formula  symmetry  case  theory  remark  result
a shorted capacitor of polar (Pca21) Hf0.5Zr0.5O2 (111) between Ru(0001) electrodes  -  6 cation planes thick, ordered alloy, hcp Ru strained to fit the film, abrupt single-domain model, polarization counted from cubic fluorite, with 1/2 O added and 1/2 H added for each outermost cation at its top interface  LDA on r2SCAN+rVV10 geometries  not checked against measurements  difference in average electron barrier height of the two interfaces (polarization up minus down) 0.10 eV; up-polarity energy with respect to down polarity -0.51 J/m²
CN adlayer on Si-terminated Mo₃Si(110)  -  1.35 nm² surface supercell  r2SCAN+rVV10//rev-vdW-DF2  not checked against measurements  average formation energy ΔE_form per adsorbed species at 0.7 adsorbates/nm², with gaseous CH₄, NH₃ and H₂ as references 2.87 eV; average formation energy ΔE_form per adsorbed species at 5.9 adsorbates/nm², with gaseous CH₄, NH₃ and H₂ as references 2.69 eV
the gas-phase reaction MoO2Cl2 + SiH4 → MoO2HCl + SiH3Cl  -  -  CCSD(T)//PBE0-D3(BJ)  not checked against measurements  enthalpy of activation at 298 K (one step, relative to separated reactants) 105.0 kJ mol⁻¹
the Σ75 (7-51)[11-2] symmetric tilt grain boundary in bcc W  -  -  RPBE  not checked against measurements  W_sep 4.28 J/m²
the reaction cyclo[CH2CH2CH2CH2CH2CH2]* → cyclo[CH2CH2CH2CH2CH2CH]* + H* on Si-terminated tetragonal MoSi2(112)  -  -  rev-vdW-DF2  this method missed its lab check  energy barrier for the surface reaction from the adsorbed initial state 1.35 eV; saddle-point energy with respect to the gaseous reactant 0.89 eV
MgO  -  Pᵢ diffusion, path: the lowest for long-range travel, charge +3  GGA-PBEsol  a rival form or path lies close; not checked against measurements  ΔV_m (> 0 if the migration barrier rises under compression) 3.3 Å³; dE_m/dε for in-plane biaxial strain, (001) plane (ε > 0 in tension, min. over orientations) -152 meV/%; dE_m/dε for in-plane biaxial strain, (001) plane (ε > 0 in tension, max. over orientations) 8 meV/%; minimum strain derivative of the migration barrier over orientations, uniaxial stress along [110] (tensile strain positive) -102 meV/%; highest change in migration barrier per unit tensile strain over all orientations, uniaxial stress along [110] 46 meV/%
Si(100)-(2×1):Cl with one Cl per dimer Si atom  -  one impact of a neutral 50 eV Ar atom, incident at 55° from the normal, on a line that passes 1.76 Å from Cl 1.9 Å above the top and 0.50 Å from Cl 1.9 Å above the top, slab at 0 K, depths below the host's highest atom, negative above it  r2SCAN molecular dynamics  one trajectory, not a mean  increase in potential energy at t = 0.8 fs -0.02 eV; increase in potential energy at t = 5 fs 0.05 eV; increase in potential energy at t = 9.2 fs 0.50 eV; increase in potential energy at t = 13.4 fs 2.17 eV; increase in potential energy at t = 17.8 fs 4.57 eV; increase in potential energy at t = 22.2 fs 4.10 eV
gaseous IrF(CO)⁺  -  cation of: carbonylfluoroiridium  ωB97M-V//ωB97X-D3(BJ)  -  lowest-energy spin multiplicity 2
amorphous In-Ga-Zn oxide (In:Ga:Zn = 2:1:2)  -  O atom (bonded to 1 In, 1 Ga and 1 Zn; 1.65 Å from the defect) at interstitial H (charge -1; as a hydroxyl; nearest metals Ga at 2.4 Å, Zn at 2.4 Å, Zn at 2.6 Å, Zn at 2.7 Å and Zn at 2.9 Å)  r²SCAN  not checked against measurements; a learned potential made the glass; metals trap two of the electrons, and in HSE06 such forms are almost never as stable as charge +1; includes a lasting rearrangement of the glass; without the cell's charged background, about 0.2 eV higher per unit of positive charge; with the core hole its sign may differ  O 1s binding energy shift in the initial-state approximation, relative to the O mean in the pristine film -0.24 eV; defect-induced initial-state shift in the O 1s binding energy of the same atom 0.19 eV
amorphous In-Ga-Zn-O (In:Ga:Zn = 5:1:6)  -  Zn atom (bonded to 4 O; 2.40 Å from the defect) at an O vacancy (charge 0; the missing O was bonded to 2 In and 2 Zn; nearest metals Zn at 1.7 Å, In at 1.8 Å, In at 2.0 Å, Zn at 2.4 Å and Zn at 3.1 Å)  r²SCAN  not checked against measurements; a learned potential made the glass; with the core hole its sign may differ  Zn 1s binding energy shift in the initial-state approximation, relative to the Zn mean in the pristine film 0.52 eV; defect-induced initial-state shift in the Zn 1s binding energy of the same atom 0.46 eV
adsorbed H atom on B-precovered Mo(110), B precoverage 23.2 × 10¹⁴ cm⁻²  -  1.12 nm² surface supercell  rev-vdW-DF2  this method missed its lab check on clean surfaces  ΔE_form, H₂(g) reference -0.68 eV; change in adsorption energy relative to the clean surface (positive = weaker binding) 0.02 eV
gas-phase reaction e + ReS → S⁺ + Re + 2e  -  -  CCSD(T)//ωB97X-D3(BJ)  not checked against measurements; a ground state's spin is unsure  thermochemical threshold at 0 K 13.83 eV
interstitial H atom close to the interface between Al₂O₃ and 4H-SiC(0001)  -  3.7 Å into the amorphous Al2O3 from interface 1, the Si face, (0001), of 4H-SiC against Al2O3, bonded to 1 O at charge +1, bonded to 2 Al at charge -1, Fermi level at the VBM of 4H-SiC, against H2 molecules  HSE  one site in one model; not checked against measurements  defect formation energy E_f for q = 0 2.34 eV
gaseous NbF2Cl2  -  name: dichlorodifluoroniobium  ωB97M-V//ωB97X-D3(BJ)  not checked against measurements  vertical ionization energy 8.57 eV; adiabatic ionization energy (AIE) 8.15 eV; vertical EA 1.31 eV
amorphous In-Ga-Zn oxide (In:Ga:Zn = 1:3:6)  -  Zn atom (with a share of the trapped electrons; neighbours O at 1.97, 2.04 and 2.07 Å; nearest metal Zn at 2.50 Å; 3.55 Å from the defect) at interstitial H (charge -1; as a hydroxyl; nearest metals Ga at 2.3 Å, Zn at 2.4 Å, Zn at 2.5 Å, Zn at 2.6 Å and Zn at 2.6 Å)  LAK ΔSCF on r2SCAN geometries  not checked against measurements; a learned potential made the glass; metals trap two of the electrons, and in HSE06 such forms are almost never as stable as charge +1; includes a lasting rearrangement of the glass; without the cell's charged background, about 0.2 eV higher per unit of positive charge  ΔE_B(Zn 2p) with respect to the pristine-film Zn average -0.11 eV
Ni₃Sn₄  C2/m  r²SCAN geometry, b < c < a setting  r2SCAN + Boltzmann transport with a constant mean free path  this method missed its lab check; so anisotropic that a polycrystal's value can lie far from the mean  apparent carrier concentration from the magnitude of the mean Hall coefficient at 295 K 1.83 ×10²² cm⁻³; μ_H(295 K) per nm of mean free path 2.40 cm² V⁻¹ s⁻¹
non-crystalline InGaZnO₄ formed by cooling at 3 kelvin per picosecond  -  O atom (neighbours Zn at 2.03 Å (which has 4 O), In at 2.14 Å (5 O), In at 2.16 Å (5 O), In at 2.20 Å (6 O)), non-defective cell, melt-quench realization 2, spectrum broadened by 1 eV, photon energies calibrated using the experimental ZnO peak  LAK with a full core hole on r2SCAN geometries  not checked against measurements; a learned potential made the glass  O K-edge σ_abs at peak 1 of 3 1.02 Mb; σ_abs at O K-edge peak 2 of 3 0.74 Mb; oxygen K-edge X-ray absorption cross section at peak 3 of 3 0.36 Mb
bond cleavage in Ta(NH₂)F₂* yielding Ta(NH₂)F* + F* on ε-TaN(10-11) terminated by N atoms  -  -  harmonic transition-state theory on optB88-vdW//rev-vdW-DF2  the same calculation in rev-vdW-DF2 missed its lab check on barriers  lg(k_fwd/s⁻¹) at 200 °C 8.0; lg(k_fwd/s⁻¹) at 300 °C 8.9; lg(k_fwd/s⁻¹) at 400 °C 9.5; log10 of the reverse rate constant in s⁻¹ at 300 °C, per site at unit coverages 5.1
Al at the Σ7 [0001] symmetric tilt grain boundary with (21-30) boundary plane in hcp Ru  -  solute coverage 1.64 atoms/nm²  GGA-PBEsol  the same calculation in r2SCAN missed its lab check  most negative segregation energy among the sites, from the most stable site in bulk Ru (negative = attractive) -0.84 eV
1T-HfS₂ monolayer, free-standing, with one top-side S point vacancy and one K atom  -  activated state for permeation through the membrane  r2SCAN+rVV10  the spin state depends on the k-mesh  Hirshfeld spin moment of K 0.00 Bohr magnetons; net spin magnetization 1 Bohr magnetons
elementary step *Al(CH₃CH(CH₃)O)I → *Al(CH₃CH(CH₃)O) + *I on the Al termination of γ-TiAl(110)  -  -  harmonic transition-state theory on optB88-vdW//rev-vdW-DF2  the same calculation in rev-vdW-DF2 missed its lab check on barriers  lg(k_fwd/s⁻¹) at 200 °C 5.4; lg(k_fwd/s⁻¹) at 300 °C 6.7; lg(k_fwd/s⁻¹) at 400 °C 7.6; log10 of the reverse rate constant in s⁻¹ at 300 °C, per site at unit coverages 12.1
a 5-atom Ru cluster on Ti(0001)  -  lowest flat-lying form  GGA-PBEsol  the program warned about an electronic state; the slab's magnetism may be an artefact  d_min(Ru-Ru) in the cluster 2.73 Å; min. distance to a surface titanium atom 2.25 Å; net Hirshfeld spin moment of the cluster 0.0 Bohr magnetons; adhesion energy of the cluster to the support, without cluster relaxation energy (positive = attractive) 30.89 eV
gas-phase reaction AuMe3(N2) → AuMe3 + N2  -  -  ωB97M-V//PBE0-D3(BJ)  this method missed its lab check  bond dissociation enthalpy (BDE) at 298 K 28.2 kJ mol⁻¹; Gibbs free energy of reaction at 298 K and 1 bar -15 kJ mol⁻¹; Gibbs free energy of reaction at 500 K and 1 bar -45 kJ mol⁻¹; Gibbs free energy of reaction at 700 K and 1 bar -74 kJ mol⁻¹
the Cu vacancy on Al-terminated C2/m CuAl(11-1)  -  top atoms shifted to the lowest form found in the cut's own cell, cell with β = 125°  r²SCAN  not checked against measurements; its lowest form is Al vacancy plus Al on Cu's site; a lower path may exist; this form of the face wouldn't be stable in equilibrium  hTST prefactor for jumps in the [1-10] direction 22 THz; ν_imag at the saddle point (magnitude), along [1-10] 1.9 THz
hydroxylated monoclinic HfO2(-111), with 2.3 terminal OH and 2.3 bridging OH per nm²  -  Si atom (bonded to 3 Cl and Si, and to 2 O of the surface) of intact adsorbed Si2Cl6, coverage 0.76 per nm²  r2SCAN ΔSCF on r2SCAN+rVV10 geometries  its lab check passed, but had no case like this; partly dissociated, with a bond stretched by over 18%; at best metastable, as a reacted form is lower  silicon 2p3/2 ionisation energy referred to the adsorbate-free surface's vacuum level after calibration against a single measured line 107.27 eV
α-cristobalite SiO₂(101) slab terminated with Cl at an areal density of 4.9 nm⁻²  -  etch step (*O)3SiCl + HF(g) → (*O)3SiF + HCl(g) (HF replacing Cl), 1.63 nm² supercell  transition-state theory on rev-vdW-DF2//r2SCAN+rVV10  r2SCAN+rVV10 missed its lab check on barriers  decadic logarithm of the barrier-crossing frequency per vacant site in s⁻¹ from the gas at 1 Torr and 25 °C -14.4; decadic logarithm of the barrier-crossing frequency per vacant site in s⁻¹ from the gas at 1 Torr and 250 °C -7.1; decadic logarithm of the barrier-crossing frequency per vacant site in s⁻¹ from the gas at 1 Torr and 600 °C -3.2; log10 k (k in s⁻¹, reaction from the adsorbed state, 25 °C) -8.4; log10 k (k in s⁻¹, reaction from the adsorbed state, 250 °C) 0.0
the transition state of the gas-phase silylation SiHCl3 + SiH4 → SiH3SiCl3 + H2  -  singlet path  ωB97X-D3(BJ)  -  Si-H distance (shorter breaking bond) 1.64 Å; Si-H Mayer bond order (shorter breaking bond) 0.54; Si-H distance (longer breaking bond) 1.83 Å; Si-H Mayer bond order (longer breaking bond) 0.28; Si–Si distance of the bond being formed 2.58 Å; Mayer bond order (MBO) of the Si–Si bond being formed 0.55
rock salt GaN with Zn on 16.7% of the cation sites and Ta on 8.33% of the cation sites  -  stress-free, one quasi-random Ga36Zn8Ta4N48 cell  r2SCAN+rVV10  not checked against measurements  unit-cell edge length a 4.260 Å
third intermediate in the aqueous cleavage of the Ge-Si bond of GeH2(OH)-SiH3 (a cluster model of SiGe) by F⁻  -  3 further explicit waters, etchant at 1 mol/L, associative path; at this point: with the bond broken and a new group on the center  B3LYP-D4/C-PCM  -  germanium–silicon separation along the bond to the leaving group 4.453 Å; Ge-F bond length (entering group) 1.848 Å; ∠(new bond, bond to LG) 129 deg
O interstitial in amorphous In-Ga-Zn-O (In:Ga:Zn = 1:4:1)  -  at a site where it rests at charge 0 as a peroxide ion, with O bonded to Ga at 1.92 Å, Ga at 1.95 Å, and O bonded to Ga at 2.03 Å, Zn at 2.06 Å, Fermi level at the conduction band minimum, against ½O2  r²SCAN  a learned potential made the glass; not checked against measurements, and a related check on crystals missed; one site in one model  E^f (q = 0) 0.59 eV; E^f (q = -2) -0.98 eV
gaseous SiI3CH3  -  10 Pa in 100 Pa N₂  unimolecular rate theory on r2SCAN-D4//PBE0-D3(BJ)  the same calculation in ωB97M-V missed its lab check on main-group rates  lg(k_upper / s⁻¹) at 100 °C, one-step unimolecular decomposition, sum over channels -21.4; lg(k_upper / s⁻¹) at 200 °C, one-step unimolecular decomposition, sum over channels -13.1; lg(k_upper / s⁻¹) at 300 °C, one-step unimolecular decomposition, sum over channels -7.8; lg(k_upper / s⁻¹) at 400 °C, one-step unimolecular decomposition, sum over channels -4.2; T at which k_uni,max = 0.01 s⁻¹ (upper bound, all one-step unimolecular decomposition channels) 485 °C
ZnO  -  Zr incorporated on the Zn sublattice (ZrZn), q = +2, defect density 1×10²⁰ cm⁻³, RTA at 300 K, without phonon-carrier scattering  HSE06 (partly with r2SCAN force constants) + T-matrix and Boltzmann transport  the same calculation in r2SCAN missed its lab check on dopants that give free carriers; the defect's scattering is probably a little low; the change in the bonds probably reaches beyond the atoms calculated  50% accumulation frequency of the lattice thermal conductivity 2.1 THz; phonon mean free path (MFP) at which cumulative κ reaches 50% of the total 100 nm